First-principles data

## willemite-II Si3N4 [I-43d]
PBE results
remark: doubtful: it includes the strain energy of another functional's geometry
energy difference ΔE with respect to the P31c phase: 97.10 meV per atom